First-principles data

1. ordered InHf0.5Zr0.5Si (P-3m1), 2 GPa: DFT (PBE) cell parameter a 4.782 Å, lattice parameter c 5.790 Å, calculated density 8.044 g cm⁻³, mean NN distance 2.806 Å, shortest Si–neighbor distance in the first coordination shell 2.761 Å, maximum distance from Si to its first-shell neighbors 3.136 Å
2. GeSi2C2Sn (Imm2), -0.5% uniaxial strain along [010]: DFT (PBEsol) maximum distance from Ge to its first-shell neighbors 2.442 Å, average strain perpendicular to the loading direction 0.103 %